Computed values

Tl3AsTe3 (space group P1)
functional: r2SCAN+rVV10
density ρ: 7.50 g/cc
energy above the lowest-energy combination of other phases: 42 meV atom⁻¹
crystal binding energy relative to isolated atoms: 2.71 eV per atom